crystal, space group, case, method, remark, result
Ga₂B₃N₃P₂, I4̄m2, -, DFT-PBEsol, doubtful: it relaxed to a cell whose proportions differ from the given one's by over 8%, D(E) averaged from about 0.2 eV below to about 0.2 eV above E_F 0.274 states/eV per atom
V₂Nb₂C₃N, R3̄m, -, optB88-vdW, -, D(E) averaged from about 0.2 eV below to about 0.2 eV above E_F 0.412 states/eV per atom
ZrTiSe2Te2, P3m1, at 3 GPa, optB88-vdW, -, D(E) averaged from about 0.2 eV below to about 0.2 eV above E_F 0.337 states/eV per atom
WSTe, P2/m, on the lattice of TiSTe, r²SCAN+rVV10, -, D(E) averaged from about 0.2 eV below to about 0.2 eV above E_F 0.441 states/eV per atom; isotropic shear modulus μ (Hill approximation) 24.96 GPa; aggregate Young's modulus Y (VRH) 58.07 GPa; ν_VRH 0.163
CdIr₂Sc, Fm3̄m, on the lattice of ScIr2In, DFT-r2SCAN, -, D(E) averaged from about 0.2 eV below to about 0.2 eV above E_F 0.459 states/eV per atom; Fermi velocity averaged over the Fermi surface 6.965 10⁵ m/s
PdSnTe₃Se, P3m1, +1.5% biaxial strain in the (0001) plane, OFR2, -, D(E) averaged from about 0.2 eV below to about 0.2 eV above E_F 0.425 states/eV per atom
Au4SnSb, P4mm, -, OFR2, -, D(E) averaged from about 0.2 eV below to about 0.2 eV above E_F 0.297 states/eV per atom
Co₃WNb, Cc, -, DFT-PBEsol, -, D(E) averaged from about 0.2 eV below to about 0.2 eV above E_F 0.839 states/eV per atom